DFT (PBEsol) predicts that antipolar orthorhombic (Pbca) ZrO2 with Ti on 6.25% of the cation sites (clamped to the polar phase's (001) plane at -3% biaxial strain, in its own lowest orientation, one quasi-random Zr30Ti2O64 cell) (remark: not checked against measurements) has a shortest pseudocubic lattice parameter of 4.879 Å, a pseudocubic lattice parameter bpc, with apc ≤ bpc ≤ cpc of 5.091 Å and a largest of the three pseudocubic cell lengths of 5.271 Å. r2SCAN meta-GGA gives ZrO2 with the monoclinic P21/c structure and dual cation substitution by Y (12.5%) and Ta (12.5%) (zero external stress, random alloy modelled by one Zr24Y4Ta4O64 SQS) (remark: not checked against measurements) a shortest pseudocubic lattice parameter of 5.161 Å, a pseudocubic lattice parameter bpc, with apc ≤ bpc ≤ cpc of 5.239 Å and a largest of the three pseudocubic cell lengths of 5.335 Å. DFT-LDA gives P42/nmc tetragonal ZrO2, Zn on 9.38% of cation sites, compensating O vacancies on 4.69% of O sites (zero external stress, random alloy modelled by one Zr29Zn3O61 SQS) (remark: not checked against measurements; the tetragonal cell is distorted, and is tetragonal only on average) a shortest pseudocubic lattice parameter of 5.045 Å, a pseudocubic lattice parameter bpc, with apc ≤ bpc ≤ cpc of 5.061 Å and a largest of the three pseudocubic cell lengths of 5.079 Å. DFT (PBEsol) predicts that HfO2 (Pbcn, SG 60) with cobalt at 6.25% of cation sites, charge neutrality being kept by oxygen vacancies at 3.12% of oxygen sites (zero external stress, random alloy modelled by one Hf30Co2O62 SQS) (remark: not checked against measurements) has a shortest pseudocubic lattice parameter of 4.898 Å, a pseudocubic lattice parameter bpc, with apc ≤ bpc ≤ cpc of 5.201 Å and a largest of the three pseudocubic cell lengths of 5.703 Å. r2SCAN+rVV10 predicts that HfO2 with the monoclinic P21/c structure and dual cation substitution by Y (12.5%) and Nb (12.5%) (zero external stress, random alloy modelled by one Hf24Y4Nb4O64 SQS) (remark: not checked against measurements) has a shortest pseudocubic lattice parameter of 5.107 Å, a pseudocubic lattice parameter bpc, with apc ≤ bpc ≤ cpc of 5.211 Å and a largest of the three pseudocubic cell lengths of 5.267 Å. DFT (PBEsol) predicts that P42/nmc tetragonal Hf0.5Zr0.5O2, Y on 6.25% of cation sites, compensating O vacancies on 1.56% of O sites (coherent with the (001) plane of the polar phase at 0% biaxial strain, in its own most stable orientation, one SQS supercell (Hf15Zr15Y2O63)) (remark: not checked against measurements; the tetragonal cell is distorted, and is tetragonal only on average) has a shortest pseudocubic lattice parameter of 5.050 Å, a pseudocubic lattice parameter bpc, with apc ≤ bpc ≤ cpc of 5.088 Å and a largest of the three pseudocubic cell lengths of 5.253 Å. r2SCAN+rVV10 predicts that antipolar orthorhombic (Pbca) HfO2 with Mo on 12.5% of the cation sites and compensating vacancies on 6.25% of the cation sites (stress-free, one quasi-random Hf26Mo4O64 cell) (remark: not checked against measurements) has a shortest pseudocubic lattice parameter of 4.946 Å, a pseudocubic lattice parameter bpc, with apc ≤ bpc ≤ cpc of 5.039 Å and a largest of the three pseudocubic cell lengths of 5.203 Å. r2SCAN meta-GGA predicts that Sc/Ta co-doped tetragonal ZrO2 (P42/nmc) with 3.12% Sc and 3.12% Ta on the cation sites (zero external stress, random alloy modelled by one Zr30ScTaO64 SQS) (remark: not checked against measurements) has a shortest pseudocubic lattice parameter of 5.087 Å, a pseudocubic lattice parameter bpc, with apc ≤ bpc ≤ cpc of 5.088 Å and a largest of the three pseudocubic cell lengths of 5.225 Å. DFT (PBEsol) predicts that Gd/Ta co-doped tetragonal Hf0.5Zr0.5O2 (P42/nmc) with 6.25% Gd and 6.25% Ta on the cation sites (zero external stress, random alloy modelled by one Hf14Zr14Gd2Ta2O64 SQS) (remark: not checked against measurements) has a shortest pseudocubic lattice parameter of 5.072 Å, a pseudocubic lattice parameter bpc, with apc ≤ bpc ≤ cpc of 5.084 Å and a largest of the three pseudocubic cell lengths of 5.184 Å. DFT-LDA gives Gd-doped polar orthorhombic ZrO2 (Pca2₁) with Gd on 6.25% of cation sites and charge-compensating vacancies on 1.56% of O sites (coherent with the (111) plane of the polar phase at +1% biaxial strain, in its own most stable orientation, one SQS supercell (Zr30Gd2O63)) (remark: not checked against measurements) a shortest pseudocubic lattice parameter of 5.061 Å, a pseudocubic lattice parameter bpc, with apc ≤ bpc ≤ cpc of 5.097 Å and a largest of the three pseudocubic cell lengths of 5.233 Å. r2SCAN+rVV10 gives the tetragonal P42/nmc phase of ZrO2 with Gd (12.5% of cation sites) and Si (6.25% of cation sites), charge-balanced by vacancies on 3.12% of the O sublattice (zero external stress, random alloy modelled by one Zr26Gd4Si2O62 SQS) (remark: not checked against measurements; the tetragonal cell is distorted, and is tetragonal only on average) a shortest pseudocubic lattice parameter of 5.102 Å, a pseudocubic lattice parameter bpc, with apc ≤ bpc ≤ cpc of 5.155 Å and a largest of the three pseudocubic cell lengths of 5.158 Å. DFT (PBEsol) gives monoclinic (P21/c) ZrO2 (clamped to the polar phase's (111) plane at +1% biaxial strain, in its own lowest orientation) (remark: not checked against measurements) a shortest pseudocubic lattice parameter of 4.936 Å, a pseudocubic lattice parameter bpc, with apc ≤ bpc ≤ cpc of 5.089 Å and a largest of the three pseudocubic cell lengths of 5.312 Å. r2SCAN+rVV10 gives monoclinic (P21/c) Hf0.5Zr0.5O2 with La on 12.5% of the cation sites and compensating vacancies on 3.12% of the O sites (clamped to the polar phase's (001) plane at 0% biaxial strain, in its own lowest orientation, one quasi-random Hf14Zr14La4O62 cell) (remark: not checked against measurements) a shortest pseudocubic lattice parameter of 5.112 Å, a pseudocubic lattice parameter bpc, with apc ≤ bpc ≤ cpc of 5.287 Å and a largest of the three pseudocubic cell lengths of 5.340 Å. r2SCAN+rVV10 gives La/Ta co-doped tetragonal HfO2 (P42/nmc) with 3.12% La and 3.12% Ta on the cation sites (zero external stress, random alloy modelled by one Hf30LaTaO64 SQS) (remark: not checked against measurements; the tetragonal cell is distorted, and is tetragonal only on average) a shortest pseudocubic lattice parameter of 5.078 Å, a pseudocubic lattice parameter bpc, with apc ≤ bpc ≤ cpc of 5.080 Å and a largest of the three pseudocubic cell lengths of 5.190 Å. r2SCAN+rVV10 predicts that monoclinic HfO2 (P21/c) missing 3.12% of its O atoms, with the resulting vacancies uncompensated (Hf32O62 supercell, zero stress) (remark: not checked against measurements) has a shortest pseudocubic lattice parameter of 5.085 Å, a pseudocubic lattice parameter bpc, with apc ≤ bpc ≤ cpc of 5.181 Å and a largest of the three pseudocubic cell lengths of 5.250 Å. DFT (PBEsol) predicts that Hf0.5Zr0.5O2 in the polar orthorhombic Pca2_1 phase (coherent with the (001) plane of the polar phase at +1% biaxial strain, in its own most stable orientation, one SQS supercell (Hf16Zr16O64)) (remark: not checked against measurements) has a shortest pseudocubic lattice parameter of 5.006 Å, a pseudocubic lattice parameter bpc, with apc ≤ bpc ≤ cpc of 5.085 Å and a largest of the three pseudocubic cell lengths of 5.295 Å. DFT (PBEsol) gives ZrO2 + 6.25 at.% Al (cation basis), orthorhombic Pbca, antipolar, with 1.56% of O sites empty to balance the dopant charge (coherent with the (111) plane of the polar phase at +2% biaxial strain, in its own most stable orientation, one SQS supercell (Zr30Al2O63)) (remark: not checked against measurements) a shortest pseudocubic lattice parameter of 5.077 Å, a pseudocubic lattice parameter bpc, with apc ≤ bpc ≤ cpc of 5.095 Å and a largest of the three pseudocubic cell lengths of 5.268 Å. DFT-LDA predicts that HfO2 + 3.12 at.% Co (cation basis), orthorhombic Pbca, antipolar, with 1.56% of O sites empty to balance the dopant charge (zero external stress, random alloy modelled by one Hf31CoO63 SQS) (remark: not checked against measurements) has a shortest pseudocubic lattice parameter of 4.944 Å, a pseudocubic lattice parameter bpc, with apc ≤ bpc ≤ cpc of 5.008 Å and a largest of the three pseudocubic cell lengths of 5.170 Å. DFT-LDA predicts that Y:HfO2, tetragonal P42/nmc, 6.25% cation-site substitution with 1.56% compensating and 1.56% additional uncompensated O-site vacancies (zero external stress, random alloy modelled by one Hf30Y2O62 SQS) (remark: not checked against measurements; the tetragonal cell is distorted, and is tetragonal only on average) has a shortest pseudocubic lattice parameter of 5.030 Å, a pseudocubic lattice parameter bpc, with apc ≤ bpc ≤ cpc of 5.034 Å and a largest of the three pseudocubic cell lengths of 5.097 Å. r2SCAN+rVV10 predicts that tetragonal (P42/nmc) ZrO2 with Ce on 12.5% of the cation sites (clamped to the polar phase's (111) plane at -2% biaxial strain, in its own lowest orientation, one quasi-random Zr28Ce4O64 cell) (remark: not checked against measurements) has a shortest pseudocubic lattice parameter of 5.107 Å, a pseudocubic lattice parameter bpc, with apc ≤ bpc ≤ cpc of 5.113 Å and a largest of the three pseudocubic cell lengths of 5.235 Å. r2SCAN meta-GGA predicts that non-polar orthorhombic HfO2 (space group Pbcn) co-doped with 3.12 cat.% Sc and 3.12 cat.% Ta (zero external stress, random alloy modelled by one Hf30ScTaO64 SQS) (remark: not checked against measurements) has a shortest pseudocubic lattice parameter of 4.898 Å, a pseudocubic lattice parameter bpc, with apc ≤ bpc ≤ cpc of 5.218 Å and a largest of the three pseudocubic cell lengths of 5.736 Å. r2SCAN meta-GGA predicts that Si-substituted Pbca HfO2 (antipolar orthorhombic), Si/(all cations) = 6.25% (coherent with the (001) plane of the polar phase at +3% biaxial strain, in its own most stable orientation, one SQS supercell (Hf30Si2O64)) (remark: not checked against measurements) has a shortest pseudocubic lattice parameter of 4.884 Å, a pseudocubic lattice parameter bpc, with apc ≤ bpc ≤ cpc of 5.147 Å and a largest of the three pseudocubic cell lengths of 5.457 Å. r2SCAN+rVV10 gives tetragonal (P42/nmc) Hf0.5Zr0.5O2 with Mg on 3.12% of the cation sites and compensating vacancies on 1.56% of the O sites (clamped to the polar phase's (111) plane at +2% biaxial strain, in its own lowest orientation, one quasi-random Zr16Hf15MgO63 cell) (remark: not checked against measurements; the tetragonal cell is distorted, and is tetragonal only on average) a shortest pseudocubic lattice parameter of 5.078 Å, a pseudocubic lattice parameter bpc, with apc ≤ bpc ≤ cpc of 5.112 Å and a largest of the three pseudocubic cell lengths of 5.210 Å. DFT-LDA predicts that polar orthorhombic HfO2 (space group 29) with a cation-site Ce fraction of 6.25% (coherent with the (111) plane of the polar phase at -2% biaxial strain, in its own most stable orientation, one SQS supercell (Hf30Ce2O64)) (remark: not checked against measurements) has a shortest pseudocubic lattice parameter of 4.981 Å, a pseudocubic lattice parameter bpc, with apc ≤ bpc ≤ cpc of 4.997 Å and a largest of the three pseudocubic cell lengths of 5.150 Å.